Calculated properties

CdIn2Te2Se2 in C2 by PBEsol -> formation energy from the elements -0.42 eV/atom
tungsten trioxide in P21/c by HSE06 -> formation energy from the elements -2.12 eV/atom [expt.: WO3 (yellow, P21/c): formation enthalpy = -200.8 kcal/mol (298 K)]
In4GaSb5 in Imm2 by PBEsol+D3(BJ) (remark: doubtful: it includes the strain energy of another functional's geometry) -> formation energy from the elements 0.02 eV/atom
TiNb2Al9 in Fmmm by PET-MAD-S 1.6 (machine-learned potential) -> formation energy from the elements -0.46 eV/atom